Simulation summary

Within ωB97X-D3(BJ), gaseous AsBr3⁻ (doublet, anion of: arsenic tribromide) is found to have an As Hirshfeld charge of 0.13 e, a minimum Hirshfeld charge on a single Br atom of -0.47 e, a maximum Br partial atomic charge (Hirshfeld) of -0.20 e, an unpaired spin population on arsenic from Hirshfeld analysis of 0.79, a minimum Hirshfeld atomic spin population ρs(Br) of 0.06 and a maximum Hirshfeld spin population on a single Br atom of 0.09.
Al [Fm-3m] (in shear on (001) along [100], other stresses relaxed) was studied in r2SCAN, where its small-strain shear modulus equals 48 GPa.
Within transition-state theory on rev-vdW-DF2//r2SCAN+rVV10, the reaction Ru(dmbd)(CO)3 → Ru(dmbd)(CO)2* + CO* (Ru(dmbd)(CO)3 = tricarbonyl(2,3-dimethylbutadiene)ruthenium) at a full inhibitor layer of acetylacetone (enol) (bound by Hacac → C5H7O2* + ½ H2; 2.5 per nm²) on pristine Ru(0001) (1.57 nm² cell, gas at 10 Pa) (remark: not checked against measurements; from a constrained structure, not a true saddle; the inhibitors move aside, over an unknown barrier; the top may be a constrained point on the way into the layer; with estimated vibrations) is found to have a log₁₀ of the net reaction rate per surface site (s⁻¹) at 150 °C, side reactions ignored of -17.8, a log₁₀ of the net reaction rate per surface site (s⁻¹) at 250 °C, side reactions ignored of -14.9 and a log₁₀ of the net reaction rate per surface site (s⁻¹) at 350 °C, side reactions ignored of -12.8.
the gas-phase dissociation Fe(CO)(NO)2⁻ → Fe(CO)(NO) + NO⁻ was studied in ωB97M-V//ωB97X-D3(BJ) (remark: not checked against measurements; spin-contaminated), where its dissociation energy at 0 K equals 3.16 eV.